DFT results

clean GaN(10-10) slab, W atom (bonded to 6 C, and to Ga of the surface) of intact adsorbed W(CO)6, θ = 1.01 nm⁻² / r²SCAN on r²SCAN+rVV10 geometries (remark: at best metastable, as a reacted form is lower) / ground-state Bader charge of W 1.53 e / net Bader charge of the core-ionized tungsten atom, core-hole charge included 1.23 e / number of electrons gained by the adsorbate on core-hole formation from Bader analysis, which overestimates the charge transfer 0.32
clean W(110) surface, surface W atom (bonded to H and 10 W, and to C of the adsorbate; level with the adsorbate-free surface's top heavy atom) beside intact adsorbed (benzene)(1,3-cyclohexadiene)ruthenium, θ = 0.88 nm⁻² / r²SCAN on r²SCAN+rVV10 geometries (remark: partly dissociated, with a bond stretched by over 18%) / ground-state Bader charge of W 0.18 e / net Bader charge of the core-ionized tungsten atom, core-hole charge included -0.42 e
Mo(110) with half a monolayer of O adsorbed at three-fold hollows in a (2×1) pattern, W atom (in Cl4W; bonded to 4 Cl, and to 2 O of the surface) of reacted WCl5 (split into Cl4W (on Mo and O) and Cl (on Mo)), θ = 0.89 nm⁻² / r²SCAN on r²SCAN+rVV10 geometries (remark: other products may be lower; may include a change of magnetic state) / net Bader charge of the core-ionized tungsten atom, core-hole charge included 1.69 e / W local magnetic moment (spin part, with core hole) -1.55 μ_B / number of electrons gained by the adsorbate on core-hole formation from Bader analysis, which overestimates the charge transfer 1.20
amorphous Ga2O3 with one added W atom, +5 charge state, average over supercells / DFT-r2SCAN (remark: a learned potential made the glass; a saddle is unconfirmed; charge or spin leaves the guest in some cells) / q_Bader(W) at the migration saddle 2.88 e / total spin magnetic moment at the top of the migration barrier 1 μ_B / d_min(W–X), X = any atom, migration saddle point 1.76 Å / strain energy of the glass at the transition state of migration 17.97 eV
TaB2 [P6/mmm], W migration by the vacancy mechanism, on Ta's site, paired with a vacancy of Ta / DFT-r2SCAN / q_Bader(W) at the transition state 0.81 e / local magnetic moment on W in the transition state 0 μ_B / saddle-point relaxation volume 3.3 Å^3 / minimum W-B distance at the transition state 2.23 Å / minimum W-Ta distance at the transition state 2.59 Å
monoclinic hafnium oxide [P21/c, #14], complex of aluminum replacing hafnium and tungsten replacing hafnium, charge +1, atom: W with 7 O at 1.88 to 2.28 Å, part of the defect / DFT-r2SCAN / ground-state Bader charge of W 3.04 e
amorphous Zr2Al2O7 with one added W atom, +5 charge state, average over supercells / DFT-r2SCAN (remark: a learned potential made the glass; a saddle is unconfirmed) / q_Bader(W) at the migration saddle 2.74 e / total spin magnetic moment at the top of the migration barrier 1 μ_B / d_min(W–X), X = any atom, migration saddle point 1.81 Å / strain energy of the glass at the transition state of migration 19.35 eV